DFT results

Calculations on AgLi₂AsS₄ (I4̄2m) with DFT (r2SCAN) yield a softest optical mode frequency at q = 0 (negative if unstable) of 51.45 cm^-1, a mean high-frequency relative permittivity of 5.342, an orientation-averaged phonon thermal conductivity at 300 K of 1.659 W m⁻¹ K⁻¹, an in-plane (⊥ c) lattice thermal conductivity at 300 K of 1.767 W m⁻¹ K⁻¹, an isotropic average of the lattice thermal conductivity tensor at 300 K in the absence of isotopic disorder of 1.668 W m⁻¹ K⁻¹ and a polarization-averaged long-wavelength refractive index of 2.311.
Calculations on InAlCl₆ (C2) (+1% biaxial strain in the (001) plane, other dimensions held) with r2SCAN+D3(BJ) yield a softest optical mode frequency at q = 0 (negative if unstable) of 83.58 cm^-1.
With hybrid DFT (HSE06), we obtain for Sc₂RuPt (P4/mmm) (+1% biaxial strain in the (100) plane) a softest optical mode frequency at q = 0 (negative if unstable) of 126.8 cm^-1.
With DFT (r2SCAN), we obtain for NaBiSTe (R3m) a softest optical mode frequency at q = 0 (negative if unstable) of 67.48 cm^-1, a mean high-frequency relative permittivity of 9.807 and a polarization-averaged long-wavelength refractive index of 3.132.
Calculations on CsRb₂Na₃Bi₂ (R3̄m) with MACE-MPA-0 (machine-learned potential) yield a softest optical mode frequency at q = 0 (negative if unstable) of 23.12 cm^-1.
Calculations on Ir6SiGe (I-42m) (+2.25% uniaxial strain along [001], other dimensions held) with PET-MAD-S 1.6 (machine-learned potential) yield a softest optical mode frequency at q = 0 (negative if unstable) of 37.71 cm^-1.
Calculations on Na₃In₃SeS₅ (P31m) (at 2 GPa) with PET-OMAD-S (machine-learned potential) yield a softest optical mode frequency at q = 0 (negative if unstable) of 83.12 cm^-1.
Calculations on Sc3Pd2Zn (P4/mmm) with PET-OMat-S (machine-learned potential) yield a softest optical mode frequency at q = 0 (negative if unstable) of 81.65 cm^-1.
With PET-OMat-S (machine-learned potential), we obtain for BaSrNi₄ (Immm) a softest optical mode frequency at q = 0 (negative if unstable) of 82.65 cm^-1.
Calculations on Sr2TeI2 (P-3m1) with rVV10 yield a softest optical mode frequency at q = 0 (negative if unstable) of 45.29 cm^-1.
With r2SCAN+D3(BJ), we obtain for HfAs₂O₆F₂ (P3̄m1) a softest optical mode frequency at q = 0 (negative if unstable) of -40.50 cm^-1.
With DFT (r2SCAN), we obtain for Ba₂Rh (Fm3̄m) a softest optical mode frequency at q = 0 (negative if unstable) of 74.33 cm^-1.
With PET-OMAD-S (machine-learned potential), we obtain for CsRbV₂N₄ (F4̄3m) a softest optical mode frequency at q = 0 (negative if unstable) of 26.66 cm^-1.
With DFT-PBEsol, we obtain for Hg2SnSiSb4 (I-4) a softest optical mode frequency at q = 0 (negative if unstable) of 20.23 cm^-1.
Calculations on PtRh₂ (I4/mmm) with PET-MAD-S 1.6 (machine-learned potential) yield a softest optical mode frequency at q = 0 (negative if unstable) of 116.7 cm^-1.
Calculations on Cd₂HgSSe₂ (Cmc2₁) with PET-MAD-S 1.6 (machine-learned potential) yield a softest optical mode frequency at q = 0 (negative if unstable) of 27.58 cm^-1.